{"formula": "ZnPInS4", "sg": "Imma", "xc": "r2SCAN", "calculated band gap [eV]": 0.91}
{"formula": "Sr2FeAuP2", "sg": "P-6m2", "xc": "HSE06", "remark": "not the ground state; doubtful: the run may have ended in a false, metastable or unconverged electronic or spin state", "calculated band gap [eV]": 0.00}
{"formula": "WRu4Al3", "sg": "P4/mmm", "xc": "SCAN", "calculated band gap [eV]": 0.00}
{"formula": "ordered TiCuIn0.5Ga0.5", "sg": "P-6m2", "xc": "rVV10", "calculated band gap [eV]": 0.00}